## the reaction Rh(acac)(CO)2* → Rh(CH3C(O)CHC(CH2)O)(CO)2* + H* on Rh(211) precovered with 5.6 CH3 per nm², 1.78 nm² cell, acac: acetylacetonate
harmonic transition-state theory on r2SCAN+rVV10//rev-vdW-DF2 results
remark: the same calculation in rev-vdW-DF2 missed its lab check on clean surfaces' barriers; the slab's lower magnetic state isn't used; may be too fast, as any rise to the separated fragments isn't counted
log10 of the forward rate coefficient in s⁻¹ at 200 °C: 8.9
log10 of the forward rate coefficient in s⁻¹ at 300 °C: 9.5
log10 of the forward rate coefficient in s⁻¹ at 400 °C: 9.9
log10(reaction probability per collision from the gas) at 300 °C, site blocking by the layer ignored: 0.0

## 4H-SiC (space group No. 186), defect pair of substitutional Be on the Si site and substitutional S on the C site (Be_Si–S_C), 4H polytype, charge +1, spin 1/2, on the hexagonal site of Si and the quasi-cubic site of C, about C1 symmetry, nucleus: C with 4 Si at 1.88 to 1.90 Å, 2.97 Å from the atom with the most spin
HSE06 results
principal ¹³C hyperfine coupling constant of smallest magnitude: 3.89 MHz
principal ¹³C hyperfine coupling constant of intermediate magnitude: 4.08 MHz
principal ¹³C hyperfine coupling constant of largest magnitude: 28.4 MHz
core-polarization contribution to the ¹³C isotropic hyperfine coupling constant: -9.10 MHz

## Ge(111) with 100% of its topmost atoms present as Ge–H (one H each), band of the symmetric C-H stretch of CH3 bonded to Si (3 modes per cell) at the reacting site after the step Ge-H* + SiMe3(NMe2) → Ge-SiMe3* + HNMe2, 1.2 nm² surface cell
PBEsol results
remark: the product may have lower forms
⟨d⟩ of the stretching bonds: 1.104 Å

## bixbyite In2O3 (space group No. 206), defect pair of substitutional N on the O site and substitutional Si on the In site (N_O–Si_In), charge state +4, C1 symmetry
HSE06 at r2SCAN's lattice results
remark: the defect has a further local mode, which wasn't calculated
interatomic distance d_Si–O from the defect Si, averaged over 3 adjacent O atoms: 1.630 Å
interatomic distance d_N–O from the defect N, averaged over 2 adjacent O atoms: 1.439 Å

## MoCl4(ads) on Mo3Si(110) (Si-term., 7.4 CH3/nm² preadsorbed), supercell area of 1.35 nm²
optB88-vdW//rev-vdW-DF2 results
remark: the same calculation in rev-vdW-DF2 missed its lab check on clean surfaces; the layer has a lower arrangement that the search missed
energy of adsorption (negative = exothermic): -0.48 eV

## H3PO4-induced splitting of ZrF3-OZr(OH)3 (ZrO2 model cluster) at its Zr–O bond under aqueous conditions, plus 3 explicit H2O, etchant conc. 1 M, route beginning with attachment of the incoming group to the metal
PBE0-D3(BJ)/SMD//B3LYP-D4 results
remark: this method missed its lab check; includes the metal's uptake of water; the metal may hold too few waters; forms with a further bridge, which can be much lower, were left out
free energy of the pre-reaction complex with respect to the isolated reactants at 25 °C: -88.2 kJ mol⁻¹
ΔG‡(TS1) vs. separated reactants (Zr–O formation, 25 °C): -71.9 kJ mol⁻¹
Gibbs free energy change from the isolated reactants to the second transition state (hydrogen transfer) at 25 °C: -91.0 kJ mol⁻¹

## the reaction Ni(CH2CHCH2)(Cp)* → Ni(CH2CHCH)(Cp)* + H* on Al/Ni-terminated NiAl(110) precovered with 5.3 CH3 per nm², 0.94 nm² cell
rev-vdW-DF2 results
remark: this method missed its lab check on clean surfaces' barriers
forward barrier E_a,fwd, referenced to the adsorbed reactant: 1.14 eV
transition-state energy relative to the gas-phase reactant: 0.48 eV
transition-state energy relative to that on the clean surface, both referenced to the gas phase: 0.11 eV

## the reaction SiH3Cl* → SiH3* + Cl* on Co/Si-terminated CoSi(100) precovered with 3.4 CH2CHCH2 per nm², 1.17 nm² cell
r2SCAN+rVV10//rev-vdW-DF2 results
remark: not checked against measurements; the layer rearranges into a higher form than its reference, and a lower one may exist; it may split as it lands; the slab's lower magnetic state isn't used
reaction energy with each species adsorbed separately: -0.36 eV

## B1 MgO, substitutional Au on the Mg site (Au_Mg), charge 0, spin 1/2, about D4h symmetry, nucleus: O with 5 Mg at 1.93 to 2.10 Å and 1 Au at 2.36 Å, 2.36 Å from the atom with the most spin, mean of 2 alike
PBEsol on HSE06 geometries results
Fermi contact hyperfine coupling a_iso of ¹⁷O: 6.26 MHz
¹⁷O anisotropic hfi parameter (A∥ − a)/2: 0.62 MHz
C_Q(¹⁷O): -0.05 MHz
N↑ − N↓ in the atom's Voronoi cell: -0.009 electrons

## a single Pb adatom on monolayer MoTe2
PBEsol results
remark: the same calculation in r2SCAN+rVV10 missed its lab check on metal adatoms
atomic adsorption energy with respect to the isolated atom (negative means binding): -1.200 eV

## pristine Ta-terminated θ-TaN (0001) surface, ordered monolayer of the carboxylic acid C5H10O2 (R-COOH → RCOO* + ½ H2, R = butyl), Γ = 3.84 molecules nm⁻², 2/cell
rev-vdW-DF2 results
remark: not checked against measurements; the uncoated surface has a lower, rebuilt form; a carboxylate has bent over, and binds through its carbon too
energy of reaction per attached molecule starting from the unfunctionalised substrate and the gas (negative if downhill): -3.56 eV
reaction energy per unit area relative to the uncoated surface and gas-phase molecules (negative = favorable): -13.7 eV/nm²

## monoclinic ZrO2, defect pair of substitutional Cl on the O site and substitutional Ge on the Zr site (Cl_O–Ge_Zr), charge 0, spin 1/2, on the O site with 3 Zr at a mean 2.09 Å, about C1 symmetry, nucleus: O with 1 Ge at 1.86 Å and 3 Zr at 2.15 to 2.29 Å, 1.86 Å from the atom with the most spin
HSE06 results
remark: this charge is never the stable one
¹⁷O HFC principal value A_ii (lowest in magnitude): -39.2 MHz
¹⁷O A-tensor eigenvalue of intermediate magnitude: -39.2 MHz
¹⁷O A-tensor eigenvalue of largest magnitude: -66.3 MHz
core contribution to the ¹⁷O Fermi contact term: 6.53 MHz

## the gas-phase ligand exchange TaH3Cp2 + AlCl3 → TaH2Cp2Cl + AlHCl2
PW6B95-D3(BJ)//ωB97X-D3(BJ) results
remark: not checked against measurements
heat of reaction ΔH at 298 K: 55.8 kJ mol⁻¹

## bixbyite Y2O3, defect pair of a missing O atom and a missing Y atom (v_O–v_Y), charge 0, spin 1/2, on the Y site with 6 O at a mean 2.28 Å, about C1 symmetry, nucleus: Y with 6 O at 2.19 to 2.32 Å, 2.28 Å from the atom with the most spin
PBEsol on HSE06 geometries results
remark: this charge is never the stable one; the isotropic part lacks core polarization
isotropic part of the ⁸⁹Y hyperfine tensor: 6.25 MHz
anisotropic ⁸⁹Y hyperfine parameter b (A∥ = a + 2b): 0.09 MHz

## Si(100)-(2×1):H,NH2 with one of each on every dimer and all NH2 along the same edge of the row, surface N atom (bonded to 2 H and Si, and to Si of the adsorbate; donating an H bond to N; 0.1 Å below the adsorbate-free surface's top heavy atom) beside intact adsorbed SiH2I2, coverage 0.85 × 10¹⁴ cm⁻²
PBEsol ΔSCF on r2SCAN+rVV10 geometries results
remark: its lab check passed, but had no case like this; at best metastable, as a reacted form is lower
N 1s binding energy (referenced to the vacuum level of the adsorbate-free surface, calibrated to one measured line): 403.19 eV

## tetragonal PbTiO3, interstitial Ag atom (Ag_i), best-case growth conditions for incorporation, μ_Ag = 0 eV with the elemental standard state as zero
r2SCAN with HSE06 band edges results
remark: a lower state may be missing; not checked against measurements
formation energy at the VBM for charge state +3: 0.48 eV
formation energy at the VBM for charge state +2: 1.15 eV
formation energy at the VBM for charge state +1: 1.77 eV
defect formation energy at mid-gap: 3.30 eV

## reaction Al(N(CH3)2)2(Me-amd)* → Al(N(CH3)2)2* + Me-amd* on Al/Cu-terminated η2-CuAl(001) (axes b < c < a), Me-amd: N,N'-dimethylacetamidinate
RPBE//rev-vdW-DF2 results
remark: this method puts whole depositions too far uphill
reaction energy with each species adsorbed separately: -0.73 eV

## additional Ag atom dissolved in a-SiC:H (42% H), in charge state +1, mean value across supercells
r2SCAN results
remark: the glass is a bond-switching model
total magnetization at the diffusion saddle point: 0.0 μ_B
d_NN(Ag) at the migration transition state: 2.05 Å
glass strain energy at the top of the migration barrier: 0.30 eV

## the reactant complex of the gas-phase protolysis PtF6 + (CH3)2NNH2 → Pt(CH3N(CH3)NH)F5 + HF, triplet
r2SCAN-D4//ωB97X-D3(BJ) results
remark: not checked against measurements; strong spin-orbit coupling is left out
ΔH(298 K) relative to separated reactants: -300.9 kJ mol⁻¹

## ZrC (space group No. 225), substitutional Os on the C site (Os_C), rich limits from the elemental reference phases or the onset of spontaneous vacancy formation, neglecting secondary compound phases
PBEsol on r2SCAN geometries results
remark: not checked against measurements
Os impurity formation energy in the Zr-rich limit, referenced to bulk Os: 6.39 eV
Os impurity formation energy in the C-rich limit, referenced to bulk Os: 7.35 eV

## Si0.75Ge0.25(001)-2×1 (clean), band of the bend of SiH bonded to Ge and two Si (2 modes per cell) at the reacting site after the step SiH2Cl2(g) → SiHCl2* + H* (at the two atoms of one dimer (bare Si and bare Si)), 2.4 nm² surface cell
PBEsol results
remark: not checked against measurements; the product may have lower forms
surface-normal component of the infrared intensity per cell: 0.7 km/mol

## amorphous Ga-Zn-O with Ga:Zn = 1:2, O atom (bonded to 1 Ga and 2 Zn; 2.92 Å from the defect) at interstitial H (charge -1; as H on metal; nearest metals Zn at 1.7 Å, Ga at 1.8 Å, Ga at 2.7 Å, Zn at 2.8 Å and Zn at 3.0 Å)
HSE06 on r2SCAN geometries results
remark: such values missed their lab check; a learned potential made the glass; usually not the lowest form at this charge; includes a lasting rearrangement of the glass
¹⁷O quadrupole coupling C_Q (eQV_zz/h): 4.19 MHz

## heavily silicon-doped GaSb (F-43m, 1.1×10²¹ dopant atoms/cm³ on 6.25% of the gallium sites), periodic doping, neutral charge state, lattice vectors held at pristine r2SCAN+rVV10 values, SOC off
r2SCAN results
remark: not checked against measurements
doping-induced valence band edge shift (aligned at the host cores): -0.098 eV
spectral weight retained by the valence band edge: 98 %
Si share of the VB edge: 0.7 %
ΔE_C on doping (host-core aligned): -0.181 eV
unfolded weight at the conduction band edge E_c: 93 %
Si character at the bottom of the conduction band: 5.0 %

## bilayer AlSe (GaSe-type, parallel) under interlayer sliding AbbA BccB → AbbA CaaC, stacking notation starts at the bottom, capitals mark anions
rev-vdW-DF2 results
remark: not checked against measurements; sensitive to the choice of valence shells
binding energy between the layers: 16.15 meV/Å²
sliding energy barrier: 13.37 meV per unit cell
activation energy per unit area for layer sliding: 1.095 meV/Å²
maximum interfacial shear stress between the sliding layers: 254 MPa